First-principles data

Calculations on Sr replacing Rb (Sr_Rb) in HfAg₂Rb₂S₄ (C222) (site fraction 1/8) with mTASK (remark: doubtful) yield a net μ_spin per cell of 1 μB. Calculations on a neutral Ba interstitial (Baᵢ) in RuLaBa₂O₆ (P-1) (30-atom host supercell) with HISS (remark: not the ground state) yield a net μ_spin per cell of 7 μB. Calculations on AlMnY₃PS₆ (P1) (far configuration) with r²SCAN (remark: not the ground state) yield a net μ_spin per cell of 8 μB, a maximum local spin moment of 3.835 μB and an E_int of the pair (< 0 for attraction) of -0.117 eV. With PBEsol+SOC, we obtain for Bi replacing Ta (Bi_Ta) in M'-type TaGdO₄ (site fraction 1/4) (remark: doubtful) a net μ_spin per cell of 27.82 μB, a maximum local spin moment of 6.742 μB and a largest absolute orbital contribution to an atom's magnetic moment of 0.015 μB. Calculations on Zr substituting for Hf in ScHfCoZn (P4mm) (12.5% Zr) with GGA-PBEsol (remark: doubtful) yield a net μ_spin per cell of 0.000 μB and a maximum local spin moment of 0.000 μB. Calculations on P replacing O (P_O) (site 2 of 2) in MnLi₂TeO₆ (R3) (P doping level: 8.33%) with GGA-PBEsol yield a net μ_spin per cell of 5.064 μB and a maximum local spin moment of 2.446 μB. Calculations on N replacing O (N_O) (site 2 of 3) in V₂HfSrO₈ (C2/m) (site fraction 1/32) with r2SCAN+rVV10 yield a net μ_spin per cell of 1 μB and a maximum local spin moment of 0.589 μB. With r2SCAN+rVV10, we obtain for a neutral Mg interstitial (Mgᵢ) in SnCd₂MgO₄ (Amm2) (32-atom host supercell) (remark: doubtful) a net μ_spin per cell of 0.227 μB and a maximum local spin moment of 0.070 μB.